Simulation summary

## the gas-phase dissociation InClI2⁺ → InClI⁺ + I
ωB97M-V//ωB97X-D3(BJ) results
remark: not checked against measurements
fragmentation energy at 0 K: 0.70 eV

## CH3C* → CH3* + C* on the Si-terminated C49-TiSi2(021) surface (a < c < b)
r2SCAN+rVV10//rev-vdW-DF2 results
remark: not checked against measurements
surface reaction energy ΔE, each adsorbate in its own cell: -0.49 eV

## orthorhombic MgAlSi (Pnma, #62), averaged over orientations, single crystal with fully diffuse surfaces
PBEsol + a Boltzmann size-effect model results
remark: not checked against measurements; its bulk resistivity comes from a calculation that missed its lab check
295 K resistivity of a square nanowire, 5 nm × 5 nm cross-section: 53.8 μΩ-cm
295 K resistivity of a square nanowire, 10 nm × 10 nm cross-section: 34.5 μΩ-cm
295 K resistivity of a square nanowire, 20 nm × 20 nm cross-section: 24.6 μΩ-cm
295 K resistivity of a square nanowire, 50 nm × 50 nm cross-section: 18.8 μΩ-cm

## dangling bond on an N atom bonded to two Si, near Si3N4/polar-GaN interfaces, 2.7 Å into the amorphous Si3N4 from interface 1, the Ga face, (0001), of GaN against Si3N4, total charge 0, reaction: N• + H2 → N-H + H
r2SCAN+rVV10 results
remark: one path at one site in one model; the released atom ends up bonded, not free; not checked against measurements
relative energy of the initial state (zero: separated neutral dangling bond and H2 gas molecule): 0.74 eV
transition-state energy, E_TS, with the bare neutral dangling bond and H2 in the gas phase as the energy zero: 1.06 eV
energy of the final state with respect to the neutral dangling bond plus free H2: -0.72 eV
reaction energy from isolated reactants to isolated products: 0.00 eV

## a-SiO2 slab with 4.1 surface OH per nm², reaction O-H* + Hf(NMe2)4 → O-Hf(NMe2)3* + HNMe2 (Hf(NMe2)4 = tetrakis(dimethylamido)hafnium) at a full inhibitor layer of 1,3-diisopropylimidazol-2-ylidene (bound by IiPr + H* → C9H17N2*; 0.7 per nm²), 1.45 nm² cell, gas at 10 Pa
transition-state theory on r2SCAN+rVV10 results
remark: not checked against measurements; from a constrained structure, not a true saddle; one patch of a glass that a learned potential made; the slab has a lower form; with estimated vibrations
activation energy for reaction out of the adsorbed state from the Arrhenius equation at 250 °C: 0.33 eV
log10 of the prefactor of the reaction from the adsorbed state in s⁻¹ at 250 °C: 13.1
log10 of the rate constant from the adsorbed state in s⁻¹ at 250 °C: 9.9
log10(k_−1/s⁻¹) for the reverse step at 250 °C: 2.7
log10 of the reaction probability at 250 °C: 0.0

## gas-phase dissociative ionization e⁻ + AsMe → As⁺ + CH3 + 2 e⁻
PBE0-D3(BJ)//ωB97X-D3(BJ) results
remark: not checked against measurements; an atom's spin-orbit lowering may be too small
thermodynamic energy threshold E_thr at 0 K: 12.24 eV

## wet chemical oxidation of the Si-Sn bond in SiGeSn (cluster model SiH2(OH)-SnH3) by HO2⁻ in water, 3 further explicit waters, etchant at 1 mol/L, multistep oxidation
LC-ωPBE-D3(BJ)/SMD//B3LYP-D4 results
remark: this method missed its lab check
relative Gibbs energy of the post-reaction complex (25 °C, separated reactants as zero): -455.2 kJ/mol

## COH on the silicon-terminated PtSi(011) surface, Miller index referred to axes b < a < c
rev-vdW-DF2 results
remark: this method missed its lab check; the surface itself rearranges
formation energy w.r.t. CH4(g) + H2O(g) + H2(g): 2.57 eV

## cubic gallium(III) arsenide (GaAs) (F-43m, #216), Frank partial of interstitial type, Burgers vector 1/3⟨111⟩, line along ⟨110⟩, fault plane (111), core structure: 5/7 ring, with every atom fourfold, dipole array with cores 20 Å apart
DFT-r2SCAN results
remark: not checked against measurements
(ΔV/V_bulk)_min of the atomic Voronoi cells at the As core: -11.0 %
maximum change in atomic Voronoi volume relative to bulk at the As core: 10.3 %

## gas-phase reaction ReCp(CO)2(NMe3) → ReCp(CO)(NMe3) + CO
PBE0-D3(BJ) results
Re-C bond distance to the departing ligand in the reactant complex: 1.880 Å
Wiberg-Mayer bond order to the leaving group (total): 1.32
relaxed bond stiffness (inverse compliance) of the bond being cleaved: 422 N/m
QTAIM charge of the leaving ligand in the reactant: -0.44 e
bond snapping energy (electronic, unrelaxed fragments): 362 kJ/mol

## 2H-MoS2 (P63/mmc), interstitial W
DD-RSH-CAM results
remark: a lower state may be missing; spin-orbit coupling matters here, and is left out; less sure for a partly filled d or f shell; a charge may not be stable; this method missed its lab check
transition level ε(2+/1+) measured from the VBM: 0.75 eV
transition level ε(2+/1+) measured down from the CBM: 0.71 eV
transition level ε(1+/0) measured from the VBM: 0.94 eV
transition level ε(1+/0) measured down from the CBM: 0.53 eV
transition level ε(0/1-) measured from the VBM: 1.17 eV
transition level ε(0/1-) measured down from the CBM: 0.29 eV

## wurtzite gallium(III) nitride (P6_3mc, #186), Mn dopant on a Ga site paired with a H interstitial defect, charge +1, Cs symmetry, local vibrational mode: the highest of 4, mainly a stretch of N-H
DFT-r2SCAN results
H→D isotope shift of the defect's harmonic vibrational frequency: -928.6 cm-1
harmonic H/D frequency ratio with the defect's H replaced by D: 1.374
harmonic ¹⁴N → ¹⁵N isotope shift for an N atom 1.02 Å from the defect H atom: -6.6 cm-1

## amorphous In-Ga-Zn-O (In:Ga:Zn = 2:1:1), O atom (bonded to 3 In and 1 Zn; 2.39 Å from the defect) at an O vacancy (charge +2; the missing O was bonded to 3 In and 1 Zn; nearest metals In at 2.2 Å, In at 2.6 Å, Zn at 2.7 Å, In at 2.7 Å and In at 3.3 Å)
LAK on r2SCAN geometries results
remark: such values missed their lab check; a learned potential made the glass; includes a lasting rearrangement of the glass
C_Q(¹⁷O): -3.40 MHz

## bare TiN(100) slab, reaction HfCl4 → HfCl3* + Cl* at a full inhibitor layer of butylphosphonic acid (bound by BuPO3H2 → PC4H10O3* + ½ H2; 5.6 per nm²), 1.78 nm² cell
optB88-vdW//r2SCAN+rVV10 results
remark: not checked against measurements; from a constrained structure, not a true saddle; its electronic state is in doubt
activation barrier from the adsorbed state: 7.85 eV

## diamond-cubic germanium, substitutional Y impurity, charge +1, Y relaxed off the site, no free-carrier scattering, 1e20 defects/cm³
HSE06 (partly with r2SCAN force constants) + T-matrix and Boltzmann transport results
remark: the same calculation in r2SCAN missed its lab check on dopants that give free carriers; from a small supercell, whose images affect the defect strongly; rough, as an atom is too loosely held to be harmonic
phonon thermal conductivity k_ph at room temperature for a Casimir length of 20 nm: 5.56 W/(m K)
phonon thermal conductivity k_ph at room temperature for a Casimir length of 100 nm: 9.19 W/(m K)
phonon thermal conductivity k_ph at room temperature for a Casimir length of 1000 nm: 13.0 W/(m K)

## Pca2₁ Hf0.5Zr0.5O2 with 6.25% Ce on the cation sites, (111) film at +2% biaxial strain, one quasi-random Hf15Zr15Ce2O64 cell, uniform polarization reversal with the polar and spacer layers swapping roles
DFT-r2SCAN results
remark: not checked against measurements; another path to the same state is lower
switching barrier E_b: 41.6 meV per formula unit

## H-terminated Si(100)-(2×1) (one H per dimer atom), gain peak (mostly the antisymmetric C-H stretch of CH3 bonded to N; the lower in wavenumber of 2 such) in the infrared difference spectrum (after less before, reacting groups only, field normal to the surface, 20 cm-1 line width) of the step Si-H* + HfCp(NMe2)3 → Si-Hf(C5H5)(NMe2)2* + HNMe2, 1.2 nm² cell
r2SCAN+rVV10 results
remark: the product may have lower forms
ν̃_harm: 2985 cm-1

## gaseous Mg(OEt)2, name: diethoxomagnesium
PBE0-D3(BJ)//ωB97X-D3(BJ) results
remark: not checked against measurements
first vertical ionization energy: 8.74 eV
adiabatic ionization energy (AIE): 8.69 eV
adiabatic electron affinity E_ea: 0.54 eV
negative-ion vertical detachment energy: 1.36 eV

## interstitial oxygen in amorphous indium gallium zinc oxide (In:Ga:Zn = 3:1:1), at a site where it rests at charge 0 as a peroxide ion, with O bonded to Ga at 1.95 Å, Zn at 2.14 Å, In at 2.30 Å, and O bonded to Zn at 2.09 Å, In at 2.26 Å, In at 2.43 Å, Fermi level at the conduction band minimum, against ½O2
DD-PBE0 results
remark: a learned potential made the glass; not checked against measurements, and a related check on crystals missed; a single hole may be bound too weakly; one site in one model; includes a lasting rearrangement of the glass
E_f (q = -1): 0.26 eV

## [Ge(C3H3O4)(OH)3] dissolved in water, tetrahedral, singlet, ligand bound by 1 carboxyl O, protonated at carboxyl O; ligand, in any protonation state: malonate
B3LYP-D4/C-PCM with no outer waters results
length of the bond between Ge and the carboxyl O of the ligand: 1.833 Å
minimum germanium–oxygen bond length to an OH ligand: 1.757 Å
greatest germanium–oxygen distance to coordinated OH⁻: 1.766 Å

## solid Ru(C4H6)(CO)3 (C4H6 has SMILES C=CC=C), molecular crystal, space group Pnma, 4 formula units per primitive cell, hypothetical packing copied from the Fe analogue
r2SCAN-D4//rev-vdW-DF2 results
remark: the same calculation in rev-vdW-DF2 missed its lab check on differences between like compounds
magnitude of the static lattice energy (vibrations neglected): 69.0 kJ/mol
molar sublimation enthalpy Δ_subH_m(298 K): 63.6 kJ/mol
DFT-D4 dispersion term in the electronic sublimation energy: 39.9 kJ/mol

## clean Mo(110), surface Mo atom (bonded to H and 10 Mo, and to Si of the adsorbate; level with the adsorbate-free surface's top heavy atom; one of 2 alike) beside intact adsorbed SiH2Cl2, coverage 0.89 per nm²
PBEsol ΔSCF on r2SCAN+rVV10 geometries results
remark: its lab check passed, but had no case like this; at best metastable, as a reacted form is lower
Mo 3d5/2 core-level binding energy (CLBE, Fermi-level reference, aligned to one measured peak): 227.63 eV
ΔBE(Mo 3d5/2) vs. the substrate peak: -0.26 eV

## O-deficient site (V_O) with added N close to the a-SiO2/a-InGaZnO4 interface, 3.3 Å into the amorphous InGaZnO4 from interface 1
DFT-r2SCAN results
remark: one site in one model; one charge is only metastable; the glass itself may hold the carrier; the passivant doesn't stay bonded at the defect; includes a wider rearrangement of the stack; an unsure charge correction; its depth differs with its charge; the same calculation in HSE06 missed its lab check
defect level (+4/+3) above E_V of a-InGaZnO4: 1.57 eV

## amorphous InGaZnO4, In atom (bonded to 5 O at 2.09 to 2.24 Å), defect-free, quenched sample 2
r2SCAN with semicore states results
remark: such values missed their lab check, which had only other elements; a learned potential made the glass
¹¹⁵In NMR quadrupolar coupling parameter C_Q: -214 MHz

## gaseous PtBr2(CO)2, name: dibromodicarbonylplatinum
ωB97M-V//ωB97X-D3(BJ) results
ground-state multiplicity: 1

## bare Mo(110) surface relative to amorphous SiO2 with 4.1 OH nm⁻², initial uptake of tetraisopropoxohafnium with no inhibitor, precursor at 10 Pa
transition-state theory on optB88-vdW//r2SCAN+rVV10 (no better than guessing on published processes) results
remark: r2SCAN+rVV10 missed its lab check on sticking probabilities; first steps on ideal surfaces, not a film's selectivity; one patch of a glass that a learned potential made; the slab has a lower form; this approach missed its lab check on selectivity; uptake on Mo(110) may be too high
log10 of the uptake rate ratio of Mo(110) to SiO2 at 150 °C: 0.0
log10 of the uptake rate ratio of Mo(110) to SiO2 at 250 °C: 0.0
log10 of the uptake rate ratio of Mo(110) to SiO2 at 350 °C: 0.0

## amorphous InZnO_x (In/Zn = 1/3), In atom (bonded to 6 O; 3.69 Å from the defect) at an O vacancy holding one H (charge +1; as H on metal; the missing O was bonded to 2 In and 2 Zn; nearest metals Zn at 1.8 Å, Zn at 2.3 Å, In at 2.5 Å, In at 2.6 Å and Zn at 2.8 Å)
DFT-r2SCAN results
remark: such values missed their lab check, which had only other elements; a learned potential made the glass
¹¹⁵In NMR quadrupolar coupling parameter C_Q: -155 MHz
EFG asymmetry parameter η: 0.86

## gas-phase electron-impact dissociative ionization BCl2(OH) + e⁻ → Cl⁺ + BCl(OH) + 2e⁻
ωB97M-V//ωB97X-D3(BJ) results
remark: not checked against measurements
thermodynamic energy threshold E_thr at 0 K: 18.21 eV

## clean Ir(111), surface Ir atom (bonded to 9 Ir, and to C of the adsorbate; 0.1 Å above the adsorbate-free surface's top heavy atom) beside intact adsorbed CoCp(CO)2, coverage 0.98 per nm²
r2SCAN+rVV10 results
remark: partly dissociated, with a bond stretched by over 18%; at best metastable, as a reacted form is lower
d_min(Ir–Ir): 2.67 Å
longest Ir–Ir bond length: 2.79 Å
Ir–C bond length to the adsorbate: 2.11 Å

## O2 dissociation (O2* → 2 O*) on Rh(111) with 1.9 preadsorbed Cp ligands per nm², 1.57 nm² cell
optB88-vdW//rev-vdW-DF2 results
remark: the same calculation in rev-vdW-DF2 missed its lab check on clean surfaces' barriers; the clean surface's value is doubtful; the clean surface's cell may differ in width
change in transition-state energy from the clean surface, with both energies relative to the gas: -0.28 eV

## Si–O bond cleavage in Si(OSiH3)(OH)2-OSiH3 (a cluster model of SiO2) by F⁻ in aqueous solution, 3 further explicit waters, etchant at 1 mol/L, associative path
ωB97M-V/SMD//B3LYP-D4 results
remark: this method missed its lab check
electronic energy of the pre-reaction complex with respect to the separated reactants: -61.5 kJ/mol
electronic energy change from the separated reactants to the first transition state (forming the Si-F bond): -49.0 kJ/mol
ΔE_el(separated reactants → intermediate adduct): -63.4 kJ/mol
ΔE(TS2, Si–O cleavage) relative to separated reactants: -15.6 kJ/mol
electronic energy of the product complex relative to the isolated reactants: -46.5 kJ/mol

## gas-phase reaction Nb(iBu)F4 → NbF4 + iBu
PBE0-D3(BJ) results
remark: not checked against measurements
bond dissociation energy at 298 K (as an enthalpy): 215.8 kJ/mol
ΔS_rxn at 298 K and 1 bar: 189 J/(mol K)